ZrO2 with an amorphous structure, reaction Zr-O + NH3 → Zr-NH2 + H-O of one molecule with one Zr-O bond, at one 2.18 Å bond picked for a low product, with the attacked Zr bonded to 6 O, and the leaving O to 4 Zr at angles of 100°, 103° and 106° to the bond by r2SCAN+rVV10 (remark: not checked against measurements; a learned potential made the glass; other bonds change too; the search is unsure in glasses with a metal) → energy of the pre-reaction complex relative to the gas-phase molecule and the bare glass -0.13 eV
hydrogenated amorphous silicon carbonitride (a-SiCN:H, 21 at.% H, Si46N32C26H28 cell), reaction Si-H + HF → Si-F + H2 of one molecule with one Si-H bond, at one 1.49 Å bond picked as typical, with the attacked Si bonded to H at 1.49, N at 1.80, C at 1.88 and C at 1.96 Å, and the leaving H to 1 Si by r2SCAN+rVV10 (remark: not checked against measurements; the glass is a bond-switching model; this glass's gap and easiest reactions may be those of defects) → energy of the pre-reaction complex relative to the gas-phase molecule and the bare glass -0.57 eV
a-Si:H with 10 at.% H (H12Si108 model), reaction Si-H + HF → Si-F + H2 of one molecule with one Si-H bond, at one 1.49 Å bond picked for a low transition state, with the attacked Si bonded to H at 1.49, H at 1.49, Si at 2.30 and Si at 2.30 Å, and the leaving H to Si at 1.49 Å, the 1st of 2 such by r2SCAN on r2SCAN+rVV10 geometries (remark: not checked against measurements; a learned potential made the glass; some cells of the glass have a lower form) → energy of the pre-reaction complex relative to the gas-phase molecule and the bare glass -0.27 eV
amorphous SiO2 network averaging 1/6 OH group per Si atom (model stoichiometry Si36O75H6), reaction Si-OH + HCl → Si-Cl + H2O of one molecule with one Si-OH bond, at one 1.62 Å bond picked for a low transition state, with the attacked Si bonded to 4 O, and the leaving O to 1 H and 1 Si at an angle of 118° to the bond by r2SCAN on r2SCAN+rVV10 geometries (remark: not checked against measurements; the glass is a bond-switching model) → energy of the pre-reaction complex relative to the gas-phase molecule and the bare glass -0.29 eV
hydrogenated amorphous silicon carbide (a-SiC:H, 42 at.% H, Si40C44H60 cell), reaction Si-Si + NH3 → Si-NH2 + H-Si of one molecule with one Si-Si bond, at one 2.47 Å bond picked for a low transition state, with the attacked Si bonded to 3 C and 1 Si, and the leaving Si to 3 C and 1 Si at angles of 101°, 110° and 119° to the bond by rev-vdW-DF2 on r2SCAN+rVV10 geometries (remark: not checked against measurements; the glass is a bond-switching model) → energy of the pre-reaction complex relative to the gas-phase molecule and the bare glass 0.84 eV
hydrogenated amorphous silicon carbonitride (a-SiCN:H, 39 at.% H, Si36N22C28H54 cell), reaction Si-N + HBr → Si-Br + H-N of one molecule with one Si-N bond, at one 1.76 Å bond picked as typical, with the attacked Si bonded to 1 H, 1 N and 2 C, and the leaving N to 3 Si at angles of 106° and 117° to the bond by r2SCAN+rVV10 (remark: not checked against measurements; the glass is a bond-switching model) → energy of the pre-reaction complex relative to the gas-phase molecule and the bare glass 0.33 eV
Si27C18O45H54 model of organosilicate glass (SiCOH) with a methyl-to-silicon ratio of 2:3, reaction Si-CH3 + H2 → Si-H + CH4 of one molecule with one Si-CH3 bond, at one 1.84 Å bond picked for a low transition state, with the attacked Si bonded to 3 O and 1 C, and the leaving C to 3 H and 1 Si at angles of 110°, 111° and 112° to the bond by rev-vdW-DF2 on r2SCAN+rVV10 geometries (remark: not checked against measurements; the glass is a bond-switching model) → energy of the pre-reaction complex relative to the gas-phase molecule and the bare glass -0.12 eV
InGaZnO4 with an amorphous structure, reaction In-O + H2O → In-OH + H-O of one molecule with one In-O bond, at one 2.19 Å bond picked as typical, with the attacked In bonded to 6 O, and the leaving O to 4 In at angles of 108°, 112° and 139° to the bond by r2SCAN+rVV10 (remark: not checked against measurements; a learned potential made the glass; other bonds change too; the search is unsure in glasses with a metal) → energy of the pre-reaction complex relative to the gas-phase molecule and the bare glass 0.15 eV
Zr2Al2O7 with an amorphous structure, reaction Zr-O + H2O → Zr-OH + H-O of one molecule with one Zr-O bond, at one 2.18 Å bond picked for a low transition state, with the attacked Zr bonded to 6 O, and the leaving O to 3 Zr at angles of 104° and 133° to the bond by r2SCAN+rVV10 (remark: not checked against measurements; a learned potential made the glass; other bonds change too; the search is unsure in glasses with a metal) → energy of the pre-reaction complex relative to the gas-phase molecule and the bare glass -0.09 eV
OSG network (SiCOH) of composition Si22C22O33H66 with as many CH3 groups as silicon atoms, reaction Si-O + HBr → Si-Br + H-O of one molecule with one Si-O bond, at one 1.63 Å bond picked as typical, with the attacked Si bonded to 3 O and 1 C, and the leaving O to 2 Si at an angle of 130° to the bond by PBE0-D3(BJ) on r2SCAN+rVV10 geometries (remark: not checked against measurements; the glass is a bond-switching model) → energy of the pre-reaction complex relative to the gas-phase molecule and the bare glass -0.31 eV
Zn2SiO4 with an amorphous structure, reaction Si-O + HF → Si-F + H-O of one molecule with one Si-O bond, at one 1.6 Å bond picked for a low transition state, with the attacked Si bonded to 4 O, and the leaving O to 1 Si and 1 Zn at an angle of 109° to the bond by r2SCAN+rVV10 (remark: not checked against measurements; a learned potential made the glass; other bonds change too; the search is unsure in glasses with a metal; the molecule is no longer intact at the start) → energy of the pre-reaction complex relative to the gas-phase molecule and the bare glass -1.26 eV
non-crystalline SiO2 of normal mass density from a bond-switching simulation, reaction Si-O + HF → Si-F + H-O of one molecule with one Si-O bond, at one 1.62 Å bond picked as typical, with the attacked Si bonded to 4 O, and the leaving O to 2 Si at an angle of 157° to the bond by r2SCAN+rVV10 (remark: not checked against measurements; the glass is a bond-switching model) → energy of the pre-reaction complex relative to the gas-phase molecule and the bare glass -0.38 eV